polar Pca2₁ phase of Hf₀.₅Zr₀.₅O₂ with 12.5 cat.% Ce, (111) film at -2% biaxial strain, one quasi-random Hf14Zr14Ce4O64 cell, uniform polarization reversal with the polar and spacer layers swapping roles by r2SCAN+rVV10 (remark: not checked against measurements) -> polarisation switching barrier 24.9 meV per formula unit, relative energy of the reversed state (initial state = 0, dopants not redistributed) 5.6 meV per formula unit, P_s along c (ΔP/2) 49.5 μC/cm2, out-of-plane spontaneous polarization 29.5 μC/cm2
zero-bias junction of w-AlN(0001) with Ti-terminated TiN(111) on both sides, 8 cation planes thick, rock-salt TiN strained to fit the film, abrupt single-domain model, with 1/3 N added for each outermost cation at its top interface, at the bottom electrode by TASK on r2SCAN+rVV10 geometries (remark: the same calculation in r2SCAN+rVV10 missed its lab check; includes any change in the interface's bonding) -> n-type SBH difference between polarization states (away from minus toward the electrode) -0.55 eV
aminated monoclinic HfO₂(001) with 3.8 × 10¹⁴ cm⁻² bridging NH₂ and 3.8 × 10¹⁴ cm⁻² bridging OH, F atom (bonded to 2 Hf of the surface) of reacted F2 (split into F (on N) and F (on Hf)), coverage 0.95 per nm² by r2SCAN ΔSCF on r2SCAN+rVV10 geometries (remark: not checked against measurements; the surface is metastable, as it has a lower form; other products may be lower) -> F 1s binding energy shift relative to F bonded to F in gas-phase F₂ -7.39 eV, initial-state term of ΔE_B(F 1s) relative to F bonded to F in gaseous F₂ -4.45 eV, final-state contribution to the F 1s core-level shift relative to F bonded to F in gas-phase F₂ -2.94 eV
a single Al adatom on Al(111) with Ir in a quarter of its top layer by r2SCAN+rVV10 (remark: a lower site may have been missed; the adatom is metastable, as it's lower once it enters or rearranges the surface; the added element's arrangement is assumed) -> shortest distance to an Al atom at the most stable adsorption site 2.69 Å, z_ad − z_top(clean) at the lowest-energy site 2.19 Å, abs(μ_spin) on the adatom (Hirshfeld, lowest site) 0.00 Bohr magnetons
β-Si3N4(0001) with 6.0 NH2 and 6.0 NH per nm², Cl atom (in a molecule with no bond to the surface; bonded to Cl) of intact adsorbed Cl2, coverage 0.67 per nm² by r2SCAN ΔSCF on r2SCAN+rVV10 geometries (remark: not checked against measurements) -> initial-state term of ΔE_B(Cl 2p3/2) relative to Cl bonded to Cl in gaseous Cl₂ -2.96 eV
Cl diffusion into the Si-terminated C49-TiSi₂(021) surface, axes a < c < b, 1.2 Cl atoms/nm², from its most stable site on the surface to that up to 2.37 Å deep by RPBE on rescaled rev-vdW-DF2 geometries (remark: not checked against measurements; the real surface would probably be partly covered by its own adatoms; the saddle leads to a state with a displaced host atom) -> overall activation energy (no ZPE) 6.66 eV
amorphous In-Zn mixed oxide with a molar In-to-Zn ratio of 5:1, O atom (bonded to 4 In at 2.08 to 2.27 Å), defect-free, quenched sample 5 by r2SCAN (remark: such values missed their lab check; a learned potential made the glass; the sign means little, as η is near 1) -> nuclear quadrupole coupling constant C_Q of ¹⁷O -2.64 MHz, electric field gradient asymmetry parameter 0.96
amorphous In-Zn mixed oxide with a molar In-to-Zn ratio of 2:1, In atom (neighbours O at 2.10, 2.10 and 2.12 Å; H at 1.87 and 1.89 Å; nearest metal In at 3.15 Å; 1.7 Å from the defect) at an O vacancy holding two H (charge 0; as two H on metals; the missing O was bonded to 4 In; nearest metals In at 1.7 Å, In at 2.4 Å, In at 2.4 Å, In at 2.8 Å and Zn at 3.7 Å) by r2SCAN (remark: not checked against measurements; a learned potential made the glass; includes a lasting rearrangement of the glass; with the core hole its sign may differ) -> initial-state indium 1s core-electron binding energy minus its mean value in the film without defects 0.51 eV, initial-state contribution to the In 1s binding energy shift, referenced to the same atom with no defect present 0.75 eV
Si migration along the Σ9 (114)[11̄0] symmetric tilt GB of bcc Mo by PBEsol (remark: the same calculation in r2SCAN missed its lab check) -> E_a along [11̄0], with any defect formation energy included 2.14 eV, E_a along [221̄], with any defect formation energy included 3.85 eV
H-passivated Si(100)-2×1 (one H on every dimer atom) after an uptake of 5.1 HCl/nm², recoil ejection of SiH3 from the surface, kick along the outward normal to the group SiH3 as a whole, which has 1 Si-Si bond to the surface and whose Si lies 2.39 Å below the highest atom, 1.18 nm² cell at 0 K, one trajectory after a recoil of 4.047 eV by r2SCAN molecular dynamics -> PE gain (t = 195.81 fs) 3.19 eV, PE gain (t = 241.3 fs) 3.39 eV, PE gain (t = 280.9 fs) 3.22 eV
α-alumina, defect pair of a Cl-on-O substitution and a Mg-on-Al substitution (Cl_O–Mg_Al), charge +1, spin 1/2, about C1 symmetry by PBEsol on HSE06 geometries (remark: this charge is never the stable one) -> net unpaired spin on all aluminum atoms combined -0.01 electrons, net unpaired spin on all chlorine atoms combined 0.01 electrons, net unpaired spin on all magnesium atoms combined 0.00 electrons, net unpaired spin on all oxygen atoms combined 1.00 electrons
reaction BH₃* → BH₂* + H* on Rh(111) precovered with 1.3 hfac per nm², 1.57 nm² cell, hfac: hexafluoroacetylacetonate by rev-vdW-DF2 -> length of the breaking B-H bond in the transition state 2.12 Å, abs(ν_imag) at the TS, rigid slab 181 1/cm, net charge on the adsorbate at the saddle point (Bader partitioning) 0.16 e, zero-point energy correction to the forward activation energy -0.07 eV
bilayer of H-MoSeTe (Te-Mo-Se from the bottom) on H-MoSeTe (Se-Mo-Te from the bottom) sliding from AbA BcB to AbA CaC stacking, sites lettered from the bottom, anions in capitals by optB86b-vdW (remark: not checked against measurements; sensitive to the choice of valence shells) -> shear domain-wall energy per unit length in the FK model 0.865 eV/nm, tensile domain wall energy (Frenkel-Kontorova model) 1.376 eV/nm, tensile domain wall width (Frenkel-Kontorova model) 5.98 nm
amorphous Ga-Zn mixed oxide with a molar Ga-to-Zn ratio of 1:2, O atom (bonded to 1 Ga and 3 Zn; 3.29 Å from the defect) at interstitial H (charge +1; as a hydroxyl; nearest metals Zn at 2.5 Å, Zn at 2.5 Å, Zn at 2.5 Å, Zn at 2.8 Å and Zn at 2.8 Å) by HSE06 on r2SCAN geometries (remark: such values missed their lab check; a learned potential made the glass; the sign means little, as η is near 1) -> nuclear quadrupole coupling constant C_Q of ¹⁷O -3.64 MHz
TiN(111) where the next N layer is entirely NH, reaction N-H* + ZnEt2 → N-ZnEt* + C2H6 (first ligand exchange), 0.93 nm² cell by r2SCAN+rVV10 -> ΔE_ZPE of the intrinsic activation barrier (adsorbed state → TS) -0.12 eV, zero-point correction to E_TS, with the separated reactants as the zero of energy -0.11 eV, ZPE contribution to the adsorption energy of the precursor state before reaction 0.01 eV, ΔE_ZPE of the overall reaction, from separated reactants to separated products 0.02 eV
iridium monosilicide (IrSi) (space group Pnma, No. 62), isolated 3.14 nm thick (001) slab, 40 atomic layers, both faces Si-terminated and cut 0.89 Å above the next Ir layer, 300 K, current along [100] by RPBE on rescaled r2SCAN geometries (remark: not checked against measurements) -> width-normalised Sharvin conductance G_Sh/W 5.97 G₀/nm, area-specific ballistic conductance G_bal/A 0.146 ×10¹⁵ S/m², ratio of ballistic conductance per cross-sectional area to that of the bulk 0.739, σ/σ_bulk (same constant τ) 0.462
gaseous Zr(OMe)4(NH3), name: amminetetramethoxozirconium by binary-encounter-Bethe (BEB) theory on G0W0 levels//ωB97X-D3(BJ) (remark: not checked against measurements) -> σ_ion (total, electron impact, 70 eV) 28.4 Å², σ_ion (total, electron impact, 100 eV) 28.2 Å², σ_ion (total, electron impact, 200 eV) 23.0 Å², σ_ion (total, electron impact, 500 eV) 13.8 Å², σ_ion (total, electron impact, 1000 eV) 8.43 Å²
amorphous Ga-Zn mixed oxide with a molar Ga-to-Zn ratio of 1:5, O atom (bonded to 2 Ga and 1 Zn; 3.31 Å from the defect) at an O vacancy (charge 0; the missing O was bonded to 1 Ga and 3 Zn; nearest metals Ga at 1.6 Å, Zn at 1.7 Å, Zn at 2.6 Å, Zn at 2.8 Å and Ga at 3.2 Å) by r2SCAN (remark: not checked against measurements; a learned potential made the glass; with the core hole its sign may differ) -> initial-state oxygen 1s core-electron binding energy minus its mean value in the film without defects 0.34 eV, initial-state contribution to the O 1s binding energy shift, referenced to the same atom with no defect present 0.04 eV
Ga dangling bond with two As and one O back-bond near the Al₂O₃/Ga-terminated GaAs(001) interface, 0.8 Å into the GaAs from interface 1, the upper cation-terminated (001) face of GaAs against Al2O3, total charge 0, reaction: among the atoms of Ga-H + H′2, a step that breaks Al-H and H-H and forms Ga-H and H-H by HSE06 (remark: one path at one site in one model; a more direct path may be much lower; the start was held apart, and is no minimum; a doubtful saddle; no saddle lies above both ends; not checked against measurements) -> forward activation energy 0.00 eV
Ru(101̄0) with 1.1×10¹⁴ O/cm² on its terrace, etch step *RuO2 + *O → RuO3(g) (the Ru is an adatom, and takes O from the terrace), 0.92 nm² cell by RPBE//r2SCAN+rVV10 (remark: not checked against measurements; its electronic state is in doubt; r2SCAN+rVV10's magnetism here may be an artefact) -> overall reaction energy to the desorbed products 5.40 eV, ΔE to the adsorbed final state, prior to desorption 0.57 eV, desorption energy of the product molecule 4.84 eV
otherwise clean (110)-oriented GaAs surface, reaction CH3* + H* → CH4(g) (recombinative desorption) at two bonded surface atoms (In-CH3 and As-H), 1.35 nm² cell by RPBE//r2SCAN+rVV10 (remark: r2SCAN+rVV10 missed its lab check on barriers; a higher saddle may lie on the way) -> ΔE‡ 1.52 eV, reverse reaction barrier relative to the adsorbed product state 2.24 eV
Ge-doped AlSb (F-43m, 5.4×10²⁰ cm⁻³, 3.12% of Sb sites substituted), periodic array of neutral dopants, at the undoped r2SCAN+rVV10 lattice, no spin-orbit coupling by r2SCAN (remark: not checked against measurements) -> impurity scattering potential for holes (rms matrix element times cell volume) at q = 0.51 Å⁻¹ and 0.21 eV from the valence band edge 38 eV Å³
vitreous ZrSiO₄, one H2O molecule, at one cell's lowest site, centred 2.35 Å from the nearest atom of the undisturbed glass, closest contact H to O 1.55 Å by r2SCAN+rVV10 (remark: not checked against measurements; a learned potential made the glass; for the intact gas, which may also react with the glass) -> incorporation energy relative to the isolated gas species (negative if bound) -1.33 eV, zero-point correction to the dissolution energy 0.12 eV
ring opening of adsorbed cyclo[CCHCHCHCH] to adsorbed CHCHCHCHC on Si-terminated Mo₅Si₃(110) by harmonic transition-state theory on optB88-vdW//rev-vdW-DF2 (remark: the same calculation in rev-vdW-DF2 missed its lab check on barriers) -> log10 k_f(200 °C) in s⁻¹ 2.1, log10 k_f(300 °C) in s⁻¹ 4.0, log10 k_f(400 °C) in s⁻¹ 5.3, log10 k_r (s⁻¹) for the reverse reaction at 300 °C 4.3
bixbyite In2O3 (space group Ia-3), As on O's site, net spin 1 μB at charge +2 and 0 μB at charge +1 by HISS (remark: it has rearranged away from the named sites; one charge is never the lowest (negative U); such barriers missed their lab check, and real ones can be far lower) -> classical electron capture barrier at charge +2 from the configuration coordinate diagram 0.12 eV, activation barrier for capture of an electron at charge +2, Marcus model 0.13 eV
oxygen vacancy (V_O) in the vicinity of the GeO₂/Ge(111) interface, 0.6 Å into the amorphous GeO2 from interface 1, at a site bonded to 2 Ge by r2SCAN (remark: one site in one model; one charge is only metastable; not converged with the cell's size; the same calculation in HSE06 missed its lab check) -> defect level (+2/+1) above E_V of germanium -0.52 eV, defect level (+2/0) above E_V of germanium -1.00 eV
the gas-phase ligand exchange Cu(hfac)(cod) + BH3 → CuH(cod) + BH2OC(CF3)(CHC(CF3)(O)), cod: 1,5-cyclooctadiene, hfac: hexafluoroacetylacetonate by PW6B95-D3(BJ)//ωB97X-D3(BJ) (remark: not checked against measurements) -> enthalpy change from reactants to products at 298 K 24.4 kJ mol⁻¹
Hf(NH₃)F₂* → Hf(NH₃)F* + F* on Hf/N-terminated HfN(100) by rev-vdW-DF2 (remark: this method missed its lab check) -> E_TS − E_IS, with the adsorbed reactant as initial state 1.29 eV
hydroxylated monoclinic ZrO2(001), with 7.5 bridging OH per nm², surface O atom (bonded to 2 Zr, and to Si of the adsorbate; accepting an H bond from O; 0.1 Å below the adsorbate-free surface's top heavy atom) beside reacted SiMe3Cl (split into C3H9Si (on O) and Cl (on Zr)), coverage 0.93 per nm² by r2SCAN ΔSCF on r2SCAN+rVV10 geometries (remark: its lab check passed, but had no case like this; other products may be lower) -> BE(O 1s) relative to E_vac of the surface prior to adsorption (single-line experimental calibration) 535.96 eV, O 1s CLS relative to the substrate component 0.94 eV, O 1s CLS in the initial-state approximation, relative to the substrate peak 0.39 eV, final-state (screening) contribution to the O 1s binding energy shift from the substrate line 0.55 eV
C on Ga's site with added H near the interface of Al2O3 on GaN(0001), 1.3 Å into the GaN from interface 1, the Ga face, (0001), of GaN against Al2O3 by HSE06 (remark: one site in one model; the passivant doesn't stay bonded at the defect; its depth differs with its charge; this method missed its lab check) -> (+2/0) charge transition level above the VBM of GaN 1.78 eV
Si₀.₅Ge₀.₅(100)-2×1 with one H saturating the dangling bond of each dimer atom, etch step (*Ge)GeH3 + *Ge-H → *Ge + *Ge + GeH4(g) (GeH4 leaving, with a neighbour's H; once the site has reacted with 2 H2), 1.22 nm² cell by r2SCAN+rVV10 (remark: one random arrangement of the alloy) -> ZPVE correction to the barrier height -0.10 eV
cation–anion codoped Pca2₁ Hf₀.₅Zr₀.₅O₂ (Ta on 12.5% of cation sites, N on 6.25% of anion sites), stress-free, one quasi-random Hf14Zr14Ta4O60N4 cell, single domain, axis 1 the long one and 3 along the polarization as counted from fluorite by r2SCAN (remark: not checked against measurements) -> piezoelectric tensor component d33 -0.9 pm/V, piezoelectric tensor component d31 -5.0 pm/V, piezoelectric tensor component d32 -2.3 pm/V, piezoelectric tensor component d15 -4.7 pm/V, piezoelectric tensor component d24 8.1 pm/V, substrate-clamped piezoelectric response d33,f along c -2.95 pm/V